Na3As-type Rb3Sb, -4.5% uniaxial strain parallel to [1-100] by revPBE+D3 → lowest optical phonon at the zone centre (negative if imaginary) 31.65 cm⁻¹
Cd3Zn3S5Se in Cm by Stillinger-Weber (force field) → lowest optical phonon at the zone centre (negative if imaginary) 75.38 cm⁻¹
TiS in P-6m2, no. 187, +1% uniaxial strain parallel to [0001] by GFN1-xTB (tight binding) → lowest optical phonon at the zone centre (negative if imaginary) 239.7 cm⁻¹
CdHgTe2 in P-4m2, no. 115, +2% (100) biaxial strain, out-of-plane dimension fixed by SevenNet-0+D3(BJ) (machine-learned potential) → lowest optical phonon at the zone centre (negative if imaginary) 23.10 cm⁻¹
Ca2SnTiO6 in Pmm2, no. 25 by rigid-ion Morse (force field) (remark: doubtful) → lowest optical phonon at the zone centre (negative if imaginary) 72.10 cm⁻¹
InS in I4/mcm, no. 140 by PET-OMAD-S (machine-learned potential) → lowest optical phonon at the zone centre (negative if imaginary) -45.40 cm⁻¹
Hf2SiN3 in C2/m, no. 12 by PET-OMat-S (machine-learned potential) → lowest optical phonon at the zone centre (negative if imaginary) -281.5 cm⁻¹
Mo2SSe3, isolated sheet, uniaxial strain of +4% parallel to the shortest primitive vector, no Poisson relaxation by SevenNet-0 (machine-learned potential) → lowest optical phonon at the zone centre (negative if imaginary) 78.73 cm⁻¹
TiO2 in Pnma, no. 62, applied [100]–[010] shear of +1.5% by r2SCAN → lowest optical phonon at the zone centre (negative if imaginary) 30.22 cm⁻¹, mean electronic relative permittivity 3.998, long-wavelength refractive index (mean over directions) 2.000; vs measured: unstrained TiO2 (orthorhombic): refractive index = 2.586 (293 K); unstrained TiO2 (rutile, P42/mnm): electronic permittivity = 7 (single crystal, direction not clearly stated)
NiHg4 in Im-3m, no. 229, under an applied pressure of 6 GPa by rev-vdW-DF2 → lowest optical phonon at the zone centre (negative if imaginary) 20.22 cm⁻¹
WSSe, isolated sheet, +3% in-plane uniaxial strain perpendicular to the shortest lattice vector, other dimensions fixed by GFN1-xTB (tight binding) → lowest optical phonon at the zone centre (negative if imaginary) 94.81 cm⁻¹
Ta3NbRu4 in Pmmm by MACE-MPA-0 (machine-learned potential) → lowest optical phonon at the zone centre (negative if imaginary) 26.75 cm⁻¹